Computed values

formula	symmetry	case	functional	result
2H-TaS2	-	+3% uniaxial strain parallel to [11-20]	HSE06+D3(BJ)	lowest Γ-point phonon frequency excluding acoustic modes (imaginary reported as negative) 33.27 cm^-1
CsRbK2Cd4As4	C2/m	-1.2% uniaxial strain parallel to [001]	MACE-MPA-0 (machine-learned potential)	lowest Γ-point phonon frequency excluding acoustic modes (imaginary reported as negative) 30.62 cm^-1
Li2InAlSeS3	P1	-	r2SCAN meta-GGA	lowest Γ-point phonon frequency excluding acoustic modes (imaginary reported as negative) 89.82 cm^-1; mean high-frequency relative permittivity 4.500; n∞ (orientational average) 2.121
C2INO	P-1	-	DFT-LDA	lowest Γ-point phonon frequency excluding acoustic modes (imaginary reported as negative) 32.20 cm^-1
MgCdSnS3	P3m1	+1% biaxial strain in the (11-20) plane	DFT (PBEsol)	lowest Γ-point phonon frequency excluding acoustic modes (imaginary reported as negative) 62.96 cm^-1
Ti4ZrN4	I4/m	-1.5% biaxial strain in the (001) plane	MACE-MPA-0 (machine-learned potential)	lowest Γ-point phonon frequency excluding acoustic modes (imaginary reported as negative) 154.6 cm^-1
TlYTe2	R3m	-	vdW-DF3-opt1	lowest Γ-point phonon frequency excluding acoustic modes (imaginary reported as negative) 47.81 cm^-1
Zr2AgIn	Pmm2	-	DFT (PBEsol)	lowest Γ-point phonon frequency excluding acoustic modes (imaginary reported as negative) 72.99 cm^-1; EPC constant λ 0.491; average distance an electron travels between collisions at 300 K 3.178 nm
ZrPtS4	Cm	-	HSE06+D3(BJ)	lowest Γ-point phonon frequency excluding acoustic modes (imaginary reported as negative) 74.99 cm^-1
TiSTe	P-6m2	at 4.5 GPa	rVV10	lowest Γ-point phonon frequency excluding acoustic modes (imaginary reported as negative) 27.16 cm^-1
LiRbK2OI2	I4mm	-	SevenNet-l3i5 (machine-learned potential)	lowest Γ-point phonon frequency excluding acoustic modes (imaginary reported as negative) -43.70 cm^-1
CsAu2F3	Immm	-	PET-MAD-S 1.6 (machine-learned potential)	lowest Γ-point phonon frequency excluding acoustic modes (imaginary reported as negative) -58.45 cm^-1
Ga4Al2P3As3	P-4m2	ε = +4.5% along [100], all other strain components zero	r2SCAN meta-GGA	lowest Γ-point phonon frequency excluding acoustic modes (imaginary reported as negative) 61.54 cm^-1; mean high-frequency relative permittivity 9.794; n∞ (orientational average) 3.130
InGa3Te3Se	P3m1	+1.5% biaxial strain in the (0001) plane	HSE06+D3	lowest Γ-point phonon frequency excluding acoustic modes (imaginary reported as negative) 11.12 cm^-1
Na2CaGeCl6	R3	-2.25% biaxial strain in the (0001) plane, other dimensions held	r2SCAN meta-GGA	lowest Γ-point phonon frequency excluding acoustic modes (imaginary reported as negative) 79.72 cm^-1; mean high-frequency relative permittivity 3.179; n∞ (orientational average) 1.783; extraordinary minus ordinary refractive index 0.011
powellite (CaMoO4)	-	-	DFT (PBEsol)	lowest Γ-point phonon frequency excluding acoustic modes (imaginary reported as negative) 104.8 cm^-1